PET-OMAD-S (machine-learned potential) predicts that Lu2S2Te (space group Immm) has a shear modulus (Hill average) of 20.93 GPa, a Young's modulus (Hill average) of 54.06 GPa, a Poisson's ratio (Hill average) of 0.291, a longitudinal speed of sound in a polycrystal of 3.304 km/s, a transverse speed of sound in a polycrystal of 1.792 km/s and an elastic Debye temperature of 197.0 K.
PET-OMat-S (machine-learned potential) predicts that NbCoSi (space group F-43m) has a shear modulus (Hill average) of 94.96 GPa, a Young's modulus (Hill average) of 246.6 GPa, an elastic constant C11 of 340.9 GPa, an elastic constant C12 of 135.8 GPa, an elastic constant C44 of 90.21 GPa and a Poisson's ratio (Hill average) of 0.299.
PET-MAD-S 1.6 (machine-learned potential) gives InSbV2O8 (space group P2) a shear modulus (Hill average) of 15.77 GPa, a Young's modulus (Hill average) of 33.25 GPa, a Poisson's ratio (Hill average) of 0.054, a longitudinal speed of sound in a polycrystal of 3.136 km/s, a transverse speed of sound in a polycrystal of 2.153 km/s and an elastic Debye temperature of 261.7 K.
PET-MAD-S 1.6 (machine-learned potential) predicts that La2AgAu (space group Amm2) has a shear modulus (Hill average) of 14.19 GPa, a Young's modulus (Hill average) of 39.25 GPa, a Poisson's ratio (Hill average) of 0.383, a longitudinal speed of sound in a polycrystal of 2.947 km/s, a transverse speed of sound in a polycrystal of 1.283 km/s and an elastic Debye temperature of 142.0 K.
GGA-PBEsol gives Mg2Zn3Se3Te2 (space group Cm) a shear modulus (Hill average) of 19.63 GPa, a Young's modulus (Hill average) of 52.17 GPa, a Poisson's ratio (Hill average) of 0.329, a longitudinal speed of sound in a polycrystal of 4.057 km/s, a transverse speed of sound in a polycrystal of 2.048 km/s and an elastic Debye temperature of 230.3 K.
PET-MAD-S 1.6 (machine-learned potential) gives Cd4ZnS2Te3 (space group R3m) a shear modulus (Hill average) of 16.63 GPa, a Young's modulus (Hill average) of 44.53 GPa, an elastic constant C11 of 71.82 GPa, an elastic constant C12 of 33.06 GPa, an elastic constant C13 of 31.52 GPa and an elastic constant C33 of 79.57 GPa.
GGA-PBEsol predicts that Li5AgSb2O8 (space group P-4) has a shear modulus (Hill average) of 15.23 GPa, a Young's modulus (Hill average) of 42.15 GPa, a highest zone-centre vibration of the computed cell of 701.4 cm⁻¹, a Poisson's ratio (Hill average) of 0.384, a longitudinal speed of sound in a polycrystal of 4.218 km/s and a transverse speed of sound in a polycrystal of 1.832 km/s.
PET-OMAD-S (machine-learned potential) gives MgCd4S5 (space group I-4m2) a shear modulus (Hill average) of 16.73 GPa, a Young's modulus (Hill average) of 45.86 GPa, an elastic constant C11 of 86.82 GPa, an elastic constant C12 of 37.76 GPa, an elastic constant C13 of 52.74 GPa and an elastic constant C33 of 70.36 GPa.